[hybrid DFT (HSE06)] Zn3Hg2Se2STe2 (space group #8): energy relative to the composition-weighted average of Hg2Zn3Se3Te2 and Hg2Zn3S3Te2 in their Cm forms = 0.340 meV atom⁻¹